DFT results

At the PBEsol+DMFT level, FeTi2Si2 [P4/mbm] shows a largest long-lived d-shell local moment in the paramagnetic state of 0.731 Bohr magnetons, a largest unscreened (instantaneous) d-shell local moment of 1.817 Bohr magnetons and a quasiparticle mass renormalization of 1.916.
At the PBEsol+DMFT level, Fe7InCN [#131] shows a largest long-lived d-shell local moment in the paramagnetic state of 2.705 Bohr magnetons and a largest unscreened (instantaneous) d-shell local moment of 2.887 Bohr magnetons.
At the PBEsol+DMFT level, LiCrO2 [C2/m] shows a largest long-lived d-shell local moment in the paramagnetic state of 2.872 Bohr magnetons and a largest unscreened (instantaneous) d-shell local moment of 3.023 Bohr magnetons.
At the PBEsol+DMFT level, strontium copper nickel phosphide (SrCuNiP2) [#22] (I-4m2 order) shows a largest long-lived d-shell local moment in the paramagnetic state of 0.067 Bohr magnetons, a largest unscreened (instantaneous) d-shell local moment of 0.954 Bohr magnetons and a quasiparticle mass renormalization of 1.199.
According to PBEsol+DMFT, lanthanum titanium aluminum oxide (La3TiAl2O9) [#164] (+3% biaxial strain in the (11-20) plane, other dimensions held) has a largest long-lived d-shell local moment in the paramagnetic state of 0.916 Bohr magnetons and a largest unscreened (instantaneous) d-shell local moment of 1.353 Bohr magnetons.
At the PBEsol+DMFT level, TiCo5 [F-43m] (+2.25% biaxial strain in the (001) plane) shows a largest long-lived d-shell local moment in the paramagnetic state of 1.352 Bohr magnetons, a largest unscreened (instantaneous) d-shell local moment of 1.771 Bohr magnetons and a quasiparticle mass renormalization of 2.531.
According to PBEsol+DMFT, Zr4Cr2IrRh intermetallic [#123] (on the lattice of Nb4Cr2IrRh) has a largest long-lived d-shell local moment in the paramagnetic state of 0.534 Bohr magnetons, a largest unscreened (instantaneous) d-shell local moment of 1.988 Bohr magnetons and a quasiparticle mass renormalization of 1.321.
According to PBEsol+DMFT, Rh2Co8Ni intermetallic [#12] has a largest long-lived d-shell local moment in the paramagnetic state of 0.965 Bohr magnetons, a largest unscreened (instantaneous) d-shell local moment of 1.684 Bohr magnetons and a quasiparticle mass renormalization of 2.453.
According to PBEsol+DMFT, Co3Si2 [R-3m] (on the lattice of Co3Ge2) has a largest long-lived d-shell local moment in the paramagnetic state of 0.278 Bohr magnetons, a largest unscreened (instantaneous) d-shell local moment of 1.412 Bohr magnetons and a quasiparticle mass renormalization of 1.541.
At the PBEsol+DMFT level, Mn2Ni4PtPd intermetallic [#47] shows a largest long-lived d-shell local moment in the paramagnetic state of 3.719 Bohr magnetons and a largest unscreened (instantaneous) d-shell local moment of 3.849 Bohr magnetons.
At the PBEsol+DMFT level, CoInNi4 intermetallic [#6] shows a largest long-lived d-shell local moment in the paramagnetic state of 1.222 Bohr magnetons, a largest unscreened (instantaneous) d-shell local moment of 1.715 Bohr magnetons and a quasiparticle mass renormalization of 2.883.
At the PBEsol+DMFT level, barium nickel silicide (BaNi2Si) [#59] shows a largest long-lived d-shell local moment in the paramagnetic state of 0.028 Bohr magnetons, a largest unscreened (instantaneous) d-shell local moment of 0.944 Bohr magnetons and a quasiparticle mass renormalization of 1.178.